Crystal	Symmetry	System	Functional	Remark	Result
hydroxylated monoclinic HfO₂ (1̄11) facet with 2.3 terminal OH and 2.3 μ-OH groups per nm²	-	surface O atom (bonded to 3 Hf, and to W of the adsorbate; 1.3 Å below the adsorbate-free surface's top heavy atom) beside the adsorbed product of the step O-H* + W(NtBu)2(NMe2)2 → O-W(NtBu)2(NMe2)* + HNMe2, areal coverage of 0.76 per square nanometer	HSE06 ΔSCF on r²SCAN+rVV10 geometries	its lab check passed, but had no case like this; the product may have lower forms	EB(O 1s) (adsorbate-free surface E_vac = 0, calibrated to one experimental line) 535.17 eV; EB(O 1s) − EB(substrate O 1s) -0.03 eV
zincblende BeO with 41.7% Zn cation substitution	-	zero external stress, random alloy modelled by one Be₂₈Zn₂₀O₄₈ SQS	r²SCAN+rVV10	-	effective coordination number of Be 3.9; mean bond length at Be sites 1.671 angstrom; effective coordination number of Zn 4.0; mean bond length at Zn sites 1.938 angstrom; effective coordination number of O 3.3; mean bond length at O sites 1.725 angstrom
amorphous Ga₂O₃	-	O atom (bonded to 3 Ga at 1.84 to 2.01 Å), pristine structure from quench run 6	r²SCAN with semicore states	such values missed their lab check; a learned potential made the glass	nuclear quadrupole coupling constant C_Q of ¹⁷O 6.10 MHz
amorphous multicomponent oxide with In, Ga and Zn cations in a mole ratio of 1:3:6	-	O atom (bonded to 1 Ga and 2 Zn at 1.90 to 2.01 Å), pristine structure from quench run 6	r²SCAN with semicore states	such values missed their lab check; a learned potential made the glass	nuclear quadrupole coupling constant C_Q of ¹⁷O 5.01 MHz
the reaction SiH2Cl2* → SiHCl2* + H* on Si-terminated CoSi2(111) precovered with 4.0 (Cp) per nm²	-	1.49 nm² cell	optB88-vdW//rev-vdW-DF2	the same calculation in rev-vdW-DF2 missed its lab check on clean surfaces' barriers; the layer has a lower arrangement that the search missed; the layer rearranges into a higher form than its reference, and a lower one may exist	transition-state energy relative to the adsorbed reactant 1.06 eV; ETS relative to the gas-phase reactant 0.48 eV
HfSiO₄	I4₁/amd	phosphorus–vacancy defect pair (P_{Si}–V_{O}), charge state +1	DFT (r2SCAN)	such values missed their lab check, which had only other elements; the frozen core may make Hf's shifts 10 to 20% too large	Hf 4f initial-state CLS (binding-energy scale, perfect-crystal reference) of one atom at a distance of 2.6 Å from the defect centre 0.42 eV; Hf 4f initial-state CLS (binding-energy scale, perfect-crystal reference) of one atom at a distance of 2.8 Å from the defect centre 0.59 eV; Hf 4f initial-state CLS (binding-energy scale, perfect-crystal reference) of one atom at a distance of 3.6 Å from the defect centre 0.30 eV
cubic Sc₂O₃	-	scandium-site vanadium, 24d site, 6-fold O coordination, mean distance 2.12 Å	r²SCAN with HSE06 band edges	this method missed its lab check on levels	ZPL of the conduction-band-to-defect transition (initial charge state +1) 2.88 eV; relaxation energy E_rel (electron capture, initial charge +1) 1.00 eV; average phonon energy ⟨ħω⟩ for electron trapping at a defect of charge +1 74 meV; HR factor S, lower limit (e⁻ capture, charge state +1) 13.5; classical NMP barrier (e⁻ capture, initial charge state +1) 0.88 eV; emission FWHM at 300 K for electron capture in charge state +1 0.68 eV
gas-phase oxidative addition NbCp(CO)3 + SiH2Cl2 → Nb(SiH2Cl)CpCl(CO)3	-	-	transition-state theory with Eckart tunneling on ωB97M-V//ωB97X-D3(BJ)	this method missed its lab check on rates; part of the path wasn't followed, so the barrier may be higher; overstated, as the saddle lies below the reactants; may be far slower at low pressure	decadic logarithm of the reaction rate constant in cm³ per molecule per second at 100 °C in the high-pressure limit -14.0; decadic logarithm of the reaction rate constant in cm³ per molecule per second at 200 °C in the high-pressure limit -14.4; decadic logarithm of the reaction rate constant in cm³ per molecule per second at 300 °C in the high-pressure limit -14.6; decadic logarithm of the reaction rate constant in cm³ per molecule per second at 400 °C in the high-pressure limit -14.8
adsorbate-free Al(111) surface	-	ordered monolayer of the alkyne C6H10 (R-C≡CH → RCC* + ½ H2, R = butyl), 4.15 × 10¹⁴ molecules/cm², 2 per cell	r²SCAN+rVV10 on rev-vdW-DF2 geometries	this kind of calculation missed its lab check; such changes were mostly too negative; a thicker slab binds a little more weakly	work function difference (coated minus uncoated) -1.26 eV
MgO	-	magnesium-site hafnium, charge 0, spin 1, approx. C2h	hybrid DFT (HSE06)	-	spin population summed over all Hf atoms 1.12 electrons; spin population summed over all Mg atoms 0.29 electrons; spin population summed over all O atoms 0.59 electrons
amorphous multicomponent oxide with In, Ga and Zn cations in a mole ratio of 5:1:6	-	Zn atom (bonded to 4 O; 3.11 Å from the defect) at interstitial H (charge -1; as H on metal; nearest metals Zn at 1.6 Å, In at 2.6 Å, Zn at 2.7 Å, Ga at 3.1 Å and Zn at 3.1 Å)	LAK on r²SCAN geometries	such values missed their lab check; a learned potential made the glass; usually not the lowest form at this charge; includes a lasting rearrangement of the glass	C_Q (e²qQ/h) of ⁶⁷Zn 18.8 MHz
reaction Sc(Me-amd)Cp2* → Sc(cyclo[CCHCHCHCH])(Me-amd)(Cp)* + H* on Al/Sc-terminated Al3Sc(111) precovered with 15.3 Al per nm²	-	2.03 nm² cell, Me-amd: N,N'-dimethylacetamidinate	harmonic transition-state theory on RPBE//rev-vdW-DF2	the surface itself rearranges; the layer rearranges into a higher form than its reference, and a lower one may exist; the barrier may be too low, as DFT didn't follow the whole path; only an estimate, as no saddle converged; may be too fast, as any rise to the separated fragments isn't counted; the reactant is unbound in this method, so this means little	log10 kf(200 °C) in s⁻¹ 0.8; log10 kf(300 °C) in s⁻¹ 2.7; log10 kf(400 °C) in s⁻¹ 3.9